DFT results

| compound | space group | case | theory | remark | result |
|---|---|---|---|---|---|
| double perovskite Sr2AlTaO6 | Fm-3m, #225 | bismuth replacing strontium, 1 of 8 replaced | r²SCAN+rVV10 | - | total spin magnetic moment of the cell 1 μB; maximum site-projected spin moment 0.317 μB |
| Be2PN3 | Cmc21 | Sn substituting for P, 1 in 6 | PBEsol | doubtful | total spin magnetic moment of the cell 0.207 μB; maximum site-projected spin moment 0.025 μB |
| tetragonal CeRuSiH | P4/nmm, #129 | neutral silicon vacancy, 32-atom simulation cell | N12 | - | total spin magnetic moment of the cell 5.642 μB; maximum site-projected spin moment 0.777 μB |
| rhombohedral Zn4STe3 | R3m, #160 | antimony replacing tellurium (site 2 of 3), 1 of 12 replaced | PBEsol | doubtful: the moment doesn't fit the electron count, so bands are partly filled on this k-mesh | total spin magnetic moment of the cell 0.555 μB; maximum site-projected spin moment 0.103 μB |
| monoclinic CrSeI | P21/m, #11 | sulfur replacing selenium, 1 of 8 replaced | r²SCAN+SOC | - | total spin magnetic moment of the cell 24.02 μB; maximum site-projected spin moment 3.226 μB; largest single-atom μ_orb (magnitude) 0.015 μB |
| Al5PAs2Sb2 | R3m | neutral Cu interstitial, 40-atom cell | r²SCAN+D3(BJ) | doubtful: the moment doesn't fit the electron count, so bands are partly filled on this k-mesh | total spin magnetic moment of the cell 0.556 μB; maximum site-projected spin moment 0.060 μB |
| rhombohedral bismuth indium manganese oxide BiInMn2O6 | R3, #146 | cobalt replacing manganese (site 1 of 2), 1 of 8 replaced | LDA | - | total spin magnetic moment of the cell 28 μB; maximum site-projected spin moment 4.098 μB |
| Hf2WIrO8 | Cmmm | neutral B interstitial, 24-atom cell | r2SCAN | doubtful | total spin magnetic moment of the cell 1 μB; maximum site-projected spin moment 0.224 μB |
| CuAu-type NiPt | - | ruthenium replacing nickel, 1 of 16 replaced | r2SCAN | doubtful | total spin magnetic moment of the cell 20.24 μB |
| Ba2CaS3 | P-3m1 | La substituting for Ba, 25% La | r2SCAN | doubtful | total spin magnetic moment of the cell 0.225 μB; maximum site-projected spin moment 0.066 μB |
| orthorhombic scandium silver titanium sulfide ScAgTiS4 | Imma, #74 | antimony replacing titanium, 1 of 4 replaced | LDA | doubtful | total spin magnetic moment of the cell 0.005 μB; maximum site-projected spin moment 0.000 μB |
| triclinic Y3PO3 | P-1, #2 | neutral phosphorus vacancy, 28-atom simulation cell | HSE06 | doubtful | total spin magnetic moment of the cell 0.500 μB; maximum site-projected spin moment 0.026 μB |
| GaAl7P3As5 | Pm | neutral As vacancy (site 4 of 5), 32-atom cell | PBEsol | doubtful | total spin magnetic moment of the cell 0.991 μB |
| orthorhombic gallium manganese tungsten oxide Ga2MnWO8 | Cmmm, #65 | tin replacing gallium, 1 of 8 replaced | PBEsol | doubtful: the moment doesn't fit the electron count, so bands are partly filled on this k-mesh | total spin magnetic moment of the cell 12.48 μB; maximum site-projected spin moment 2.576 μB |
| trigonal sodium iridium fluoride Na2IrF6 | P-31m, #162 | neutral fluorine vacancy, 27-atom simulation cell | r²SCAN+D3(BJ)-ATM | - | total spin magnetic moment of the cell 2 μB; maximum site-projected spin moment 0.558 μB |
| trigonal SbS | P-3m1, #164 | neutral antimony on the sulfur site (site 3 of 3), 36-atom simulation cell | PBEsol+D3(BJ) | doubtful | total spin magnetic moment of the cell 0.064 μB; maximum site-projected spin moment 0.003 μB |
| CdSe | Fm-3m | Er substituting for Cd, 1 in 16 | r2SCAN | - | total spin magnetic moment of the cell 2.705 μB; maximum site-projected spin moment 2.607 μB |
| La2NiTiO6 | R-3 | neutral Ni-on-La antisite, 30-atom cell | PBEsol | not the ground state; doubtful: the cell isn't fully relaxed | total spin magnetic moment of the cell 7 μB; maximum site-projected spin moment 1.510 μB |
| Ge6SnSe8 | - | arsenic replacing selenium (site 4 of 4) in a sheet, 1 of 16 replaced | HISS | - | total spin magnetic moment of the cell 1 μB; maximum site-projected spin moment 0.175 μB |
| ScOCl | - | Te substituting for Cl in a sheet, 1 in 8 | PBEsol+SOC | - | total spin magnetic moment of the cell 0.992 μB; maximum site-projected spin moment 0.411 μB; largest single-atom μ_orb (magnitude) 0.212 μB |
| monoclinic mercury zinc selenide HgZn7Se8 | Pm, #6 | phosphorus replacing selenium (site 3 of 8), 1 of 16 replaced | LDA | doubtful | total spin magnetic moment of the cell 0.405 μB; maximum site-projected spin moment 0.123 μB |
| tetragonal strontium tin oxide Sr2SnO4 | P42/ncm, #138 | lutetium replacing tin, 1 of 4 replaced | r2SCAN | - | total spin magnetic moment of the cell 1.001 μB; maximum site-projected spin moment 0.232 μB |
| delafossite CuInO2 | - | gold replacing indium, 1 of 7 replaced | LDA+U | - | total spin magnetic moment of the cell 2 μB; maximum site-projected spin moment 0.745 μB |
| cubic gold indium chromium sulfide AuInCr4S8 | F-43m, #216 | neutral chromium vacancy, 28-atom simulation cell | MS0 | - | total spin magnetic moment of the cell 18 μB; maximum site-projected spin moment 2.943 μB |
| Ga5Al3P8 | Cm | neutral P vacancy (site 5 of 8), 32-atom cell | LDA | doubtful | total spin magnetic moment of the cell 0.000 μB; maximum site-projected spin moment 0.000 μB |
| tetragonal Ir-Ni compound IrNi2 | I4/mmm, #139 | platinum replacing iridium, with 20% platinum | LDA | doubtful | total spin magnetic moment of the cell 0.871 μB; maximum site-projected spin moment 0.080 μB |
| cubic InN | - | platinum replacing indium, 1 of 27 replaced | LDA | doubtful | total spin magnetic moment of the cell 1 μB; maximum site-projected spin moment 0.446 μB |
| clinohedrite (CaH2ZnSiO5) | - | neutral silicon vacancy, 40-atom simulation cell | r2SCAN | - | total spin magnetic moment of the cell 2 μB; maximum site-projected spin moment 0.716 μB |
| monoclinic NbMoS3Se | Cm, #8 | phosphorus replacing selenium (next to 3 Mo), 1 of 6 replaced | rVV10 | doubtful: two programs disagree under rVV10 | total spin magnetic moment of the cell 1.094 μB |
| rhombohedral SiGe | R3, #146 | cobalt replacing silicon (site 3 of 4), 1 of 24 replaced | TASK | - | total spin magnetic moment of the cell 1 μB; maximum site-projected spin moment 1.322 μB |
| orthorhombic nickel vanadium oxide NiV2O6 | Amm2, #38 | nitrogen replacing oxygen (2-fold site), with 16.7% nitrogen | r²SCAN+rVV10 | - | total spin magnetic moment of the cell 3 μB; maximum site-projected spin moment 1.755 μB |
| tetragonal rubidium potassium calcium hydride RbKCaH4 | I4mm, #107 | neutral calcium vacancy, 35-atom simulation cell | PBEsol+SOC | - | total spin magnetic moment of the cell 2 μB; maximum site-projected spin moment 0.273 μB; largest single-atom μ_orb (magnitude) 0.000 μB |